Formula; Space group; System; Method; Remark; Result
trigonal Zr3S4Se2; #164; -; HSE06+D3(BJ); -; "calculated widest band gap in the vicinity of the Fermi level 1.308 eV; calculated HOMO-LUMO gap 1.308 eV"
trigonal SrSnF6; #149; substitutional antimony impurity at the tin site, site fraction 1/6; HSE06; -; "calculated widest band gap in the vicinity of the Fermi level 4.910 eV; calculated HOMO-LUMO gap 1.686 eV; total magnetic moment per cell 1 μ_B; highest spin magnetic moment among all atomic sites 0.243 μ_B"
tetragonal magnesium boron nitride; #123; substitutional mercury impurity at the boron site, site fraction 1/8; HISS; doubtful; "calculated widest band gap in the vicinity of the Fermi level 2.201 eV; total magnetic moment per cell 1 μ_B; highest spin magnetic moment among all atomic sites 0.138 μ_B"
orthorhombic ordered Sc0.75Ga0.25N; #65; -; HSE06; -; "calculated widest band gap in the vicinity of the Fermi level 1.593 eV; calculated HOMO-LUMO gap 1.593 eV"
orthorhombic sodium hydrogen difluoride; #58; substitutional cadmium impurity at the sodium site, site fraction 1/8; HSE06; -; "calculated widest band gap in the vicinity of the Fermi level 5.726 eV; calculated HOMO-LUMO gap 1.217 eV; total magnetic moment per cell 1 μ_B; highest spin magnetic moment among all atomic sites 0.411 μ_B"
InGa3Se3S; R3m; neutral Ga vacancy (next to 1 Ga and 3 Se), 32-atom cell; r2SCAN+rVV10; -; "calculated widest band gap in the vicinity of the Fermi level 0.592 eV; calculated HOMO-LUMO gap 0.000 eV"
CuHgF5; C2/m; Cd substituting for Hg, 1 in 4; r²SCAN; -; "calculated widest band gap in the vicinity of the Fermi level 1.563 eV; calculated HOMO-LUMO gap 0.730 eV"
monoclinic CaHOAt; #12; substitutional iodine impurity at the astatine site, site fraction 1/8; DD-RSH-CAM; -; "calculated widest band gap in the vicinity of the Fermi level 4.541 eV; calculated HOMO-LUMO gap 4.541 eV"